{"formula": "ordered Ge₀.₄₃₇₅Si₀.₅₆₂₅", "sg": "Pm", "xc": "r²SCAN", "pressure coefficient of the band gap dE_g/dP [meV/GPa]": -18.0, "calculated ∂Eg/∂(ln V) [eV]": 1.55, "calculated slope of the minimum direct gap vs. ln(V/V0) [eV]": 1.47, "B [GPa]": 86.1}
{"formula": "Mg3HgTe4", "sg": "P-43m", "xc": "r²SCAN+rVV10", "pressure coefficient of the band gap dE_g/dP [meV/GPa]": 50.5, "calculated ∂Eg/∂(ln V) [eV]": -2.00, "calculated slope of the minimum direct gap vs. ln(V/V0) [eV]": -2.00, "B [GPa]": 39.5}
{"formula": "Ba₅(AsO₄)₂(SO₄)S", "sg": "Pm", "xc": "r²SCAN", "pressure coefficient of the band gap dE_g/dP [meV/GPa]": 59.3, "calculated ∂Eg/∂(ln V) [eV]": -3.37, "calculated slope of the minimum direct gap vs. ln(V/V0) [eV]": -3.38, "B [GPa]": 56.8}
{"formula": "CsFeP₂O₇", "sg": "P2₁/c", "xc": "r²SCAN+U", "pressure coefficient of the band gap dE_g/dP [meV/GPa]": 40.8, "calculated ∂Eg/∂(ln V) [eV]": -2.52, "calculated slope of the minimum direct gap vs. ln(V/V0) [eV]": -2.59, "d ln μ/d ln V of the magnetic moment μ": 0.00, "B [GPa]": 61.7}
{"formula": "SrAg₂SiSeS₃", "sg": "P1", "xc": "r²SCAN", "pressure coefficient of the band gap dE_g/dP [meV/GPa]": -21.7, "calculated ∂Eg/∂(ln V) [eV]": 0.98, "calculated slope of the minimum direct gap vs. ln(V/V0) [eV]": 1.96, "B [GPa]": 44.9}
{"formula": "Na₁₇Al₅O₁₆", "sg": "Cm", "xc": "r²SCAN", "pressure coefficient of the band gap dE_g/dP [meV/GPa]": 51.0, "calculated ∂Eg/∂(ln V) [eV]": -3.39, "calculated slope of the minimum direct gap vs. ln(V/V0) [eV]": -3.45, "B [GPa]": 66.4}
{"formula": "RbCa(CO₃)F", "sg": "P6̄2m", "xc": "r²SCAN", "pressure coefficient of the band gap dE_g/dP [meV/GPa]": 60.2, "calculated ∂Eg/∂(ln V) [eV]": -3.32, "calculated slope of the minimum direct gap vs. ln(V/V0) [eV]": -3.32, "B [GPa]": 55.1}
{"formula": "Sr₂MgN₂", "sg": "Ibam", "xc": "r²SCAN", "pressure coefficient of the band gap dE_g/dP [meV/GPa]": -23.6, "calculated ∂Eg/∂(ln V) [eV]": 1.83, "calculated slope of the minimum direct gap vs. ln(V/V0) [eV]": 1.83, "B [GPa]": 77.7}
{"formula": "Mn₃FeCr₈O₁₆", "sg": "Cm", "xc": "r²SCAN+U", "pressure coefficient of the band gap dE_g/dP [meV/GPa]": -0.2, "calculated ∂Eg/∂(ln V) [eV]": 0.04, "d ln μ/d ln V of the magnetic moment μ": 0.23, "B [GPa]": 189}
{"formula": "Bi₆MnTe₁₀", "sg": "R3̄m", "xc": "r²SCAN+rVV10", "pressure coefficient of the band gap dE_g/dP [meV/GPa]": -120, "calculated ∂Eg/∂(ln V) [eV]": 3.50, "calculated slope of the minimum direct gap vs. ln(V/V0) [eV]": 3.34, "d ln μ/d ln V of the magnetic moment μ": -0.01, "B [GPa]": 29.2}
{"formula": "CuSO4", "sg": "P21/m", "xc": "r²SCAN+rVV10", "pressure coefficient of the band gap dE_g/dP [meV/GPa]": -67.1, "calculated ∂Eg/∂(ln V) [eV]": 1.71, "calculated slope of the minimum direct gap vs. ln(V/V0) [eV]": 1.87, "d ln μ/d ln V of the magnetic moment μ": -0.05, "B [GPa]": 25.5}
{"formula": "La6CrGe2Se14", "sg": "P1", "xc": "r²SCAN+rVV10", "pressure coefficient of the band gap dE_g/dP [meV/GPa]": -18.3, "calculated ∂Eg/∂(ln V) [eV]": 1.04, "calculated slope of the minimum direct gap vs. ln(V/V0) [eV]": 0.66, "d ln μ/d ln V of the magnetic moment μ": 0.08, "B [GPa]": 56.9}
{"formula": "Ba₂Ca₂P₂O", "sg": "I4/mmm", "xc": "r²SCAN+rVV10", "pressure coefficient of the band gap dE_g/dP [meV/GPa]": -53.5, "calculated ∂Eg/∂(ln V) [eV]": 2.90, "calculated slope of the minimum direct gap vs. ln(V/V0) [eV]": 2.90, "B [GPa]": 54.1}
{"formula": "SrNi(PO₄)₂", "sg": "C2/m", "xc": "r²SCAN+U", "pressure coefficient of the band gap dE_g/dP [meV/GPa]": -2.6, "calculated ∂Eg/∂(ln V) [eV]": 0.20, "B [GPa]": 76.3}
{"formula": "Ca2LaMoO6", "sg": "P21/c", "xc": "r²SCAN+U", "pressure coefficient of the band gap dE_g/dP [meV/GPa]": -3.8, "calculated ∂Eg/∂(ln V) [eV]": 0.51, "calculated slope of the minimum direct gap vs. ln(V/V0) [eV]": 0.49, "d ln μ/d ln V of the magnetic moment μ": 0.36, "B [GPa]": 133}
{"formula": "MgV₅O₁₂", "sg": "P1", "xc": "r²SCAN+U", "pressure coefficient of the band gap dE_g/dP [meV/GPa]": -15.8, "calculated ∂Eg/∂(ln V) [eV]": 1.97, "d ln μ/d ln V of the magnetic moment μ": 0.23, "B [GPa]": 124}
{"formula": "BiZrSbO₆", "sg": "P3̄1c", "xc": "r²SCAN", "pressure coefficient of the band gap dE_g/dP [meV/GPa]": -13.7, "calculated ∂Eg/∂(ln V) [eV]": 1.83, "calculated slope of the minimum direct gap vs. ln(V/V0) [eV]": 1.83, "B [GPa]": 133}
{"formula": "RbNbB₂O₆", "sg": "Pmn2₁", "xc": "r²SCAN", "pressure coefficient of the band gap dE_g/dP [meV/GPa]": -17.9, "calculated ∂Eg/∂(ln V) [eV]": 0.84, "calculated slope of the minimum direct gap vs. ln(V/V0) [eV]": 0.45, "B [GPa]": 47.1}
{"formula": "InSn₂Br₅", "sg": "I4/mcm", "xc": "r²SCAN+rVV10", "pressure coefficient of the band gap dE_g/dP [meV/GPa]": -152, "calculated ∂Eg/∂(ln V) [eV]": 2.76, "calculated slope of the minimum direct gap vs. ln(V/V0) [eV]": 2.99, "B [GPa]": 18.2}
{"formula": "KCaF3", "sg": "Pnma", "xc": "r²SCAN", "pressure coefficient of the band gap dE_g/dP [meV/GPa]": 116, "calculated ∂Eg/∂(ln V) [eV]": -6.13, "calculated slope of the minimum direct gap vs. ln(V/V0) [eV]": -6.19, "B [GPa]": 52.8}
{"formula": "K2TeOF4", "sg": "Cmcm", "xc": "r²SCAN", "pressure coefficient of the band gap dE_g/dP [meV/GPa]": -58.1, "calculated ∂Eg/∂(ln V) [eV]": 1.22, "calculated slope of the minimum direct gap vs. ln(V/V0) [eV]": 1.41, "B [GPa]": 21.0}
{"formula": "CuTi₃V₂(PO₄)₆", "sg": "P1", "xc": "r²SCAN+U", "pressure coefficient of the band gap dE_g/dP [meV/GPa]": 1.7, "calculated ∂Eg/∂(ln V) [eV]": -0.23, "calculated slope of the minimum direct gap vs. ln(V/V0) [eV]": -0.26, "d ln μ/d ln V of the magnetic moment μ": 0.08, "B [GPa]": 133}
{"formula": "Sr₃Cr₂TiO₉", "sg": "C2", "xc": "r²SCAN+U", "pressure coefficient of the band gap dE_g/dP [meV/GPa]": 0.0, "calculated ∂Eg/∂(ln V) [eV]": -0.01, "calculated slope of the minimum direct gap vs. ln(V/V0) [eV]": -0.07, "d ln μ/d ln V of the magnetic moment μ": 0.52, "B [GPa]": 186}
{"formula": "RbTiF₅", "sg": "Imma", "xc": "r²SCAN", "pressure coefficient of the band gap dE_g/dP [meV/GPa]": -2.6, "calculated ∂Eg/∂(ln V) [eV]": 0.05, "calculated slope of the minimum direct gap vs. ln(V/V0) [eV]": -0.01, "B [GPa]": 18.5}
{"formula": "Ba₂TmCu₃O₆", "sg": "P4/mmm", "xc": "r²SCAN", "remark": "4f levels left out; 4f moments left out", "pressure coefficient of the band gap dE_g/dP [meV/GPa]": 53.7, "calculated ∂Eg/∂(ln V) [eV]": -5.16, "calculated slope of the minimum direct gap vs. ln(V/V0) [eV]": -6.60, "d ln μ/d ln V of the magnetic moment μ": 0.03, "B [GPa]": 96.0}
{"formula": "Cs₃Fe₂Cl₉", "sg": "P3̄m1", "xc": "r²SCAN+U+rVV10", "pressure coefficient of the band gap dE_g/dP [meV/GPa]": -9.3, "calculated ∂Eg/∂(ln V) [eV]": 0.20, "d ln μ/d ln V of the magnetic moment μ": 0.04, "B [GPa]": 21.2}
{"formula": "Bi₂OSe₂", "sg": "P4/nmm", "xc": "r²SCAN+rVV10", "pressure coefficient of the band gap dE_g/dP [meV/GPa]": -26.5, "calculated ∂Eg/∂(ln V) [eV]": 1.61, "calculated slope of the minimum direct gap vs. ln(V/V0) [eV]": 1.70, "B [GPa]": 60.8}
{"formula": "K₃BeF₅", "sg": "I4/mcm", "xc": "r²SCAN", "pressure coefficient of the band gap dE_g/dP [meV/GPa]": 148, "calculated ∂Eg/∂(ln V) [eV]": -5.35, "calculated slope of the minimum direct gap vs. ln(V/V0) [eV]": -5.35, "B [GPa]": 36.3}
{"formula": "InBS₂", "sg": "R3̄m", "xc": "r²SCAN", "pressure coefficient of the band gap dE_g/dP [meV/GPa]": -107, "calculated ∂Eg/∂(ln V) [eV]": 2.06, "calculated slope of the minimum direct gap vs. ln(V/V0) [eV]": 1.89, "B [GPa]": 19.2}
{"formula": "Pr₂CoPtO₆", "sg": "P2₁/c", "xc": "r²SCAN+U", "remark": "4f levels left out; 4f moments left out", "pressure coefficient of the band gap dE_g/dP [meV/GPa]": 8.2, "calculated ∂Eg/∂(ln V) [eV]": -1.44, "calculated slope of the minimum direct gap vs. ln(V/V0) [eV]": -2.94, "d ln μ/d ln V of the magnetic moment μ": 0.09, "B [GPa]": 176}
{"formula": "InCrF₆", "sg": "C2/m", "xc": "r²SCAN+U+rVV10", "pressure coefficient of the band gap dE_g/dP [meV/GPa]": 22.1, "calculated ∂Eg/∂(ln V) [eV]": -0.90, "calculated slope of the minimum direct gap vs. ln(V/V0) [eV]": -0.92, "d ln μ/d ln V of the magnetic moment μ": 0.02, "B [GPa]": 40.8}
{"formula": "KPrTe₂", "sg": "R3̄m", "xc": "r²SCAN+rVV10", "remark": "4f levels left out", "pressure coefficient of the band gap dE_g/dP [meV/GPa]": -78.6, "calculated ∂Eg/∂(ln V) [eV]": 2.31, "calculated slope of the minimum direct gap vs. ln(V/V0) [eV]": 1.94, "B [GPa]": 29.4}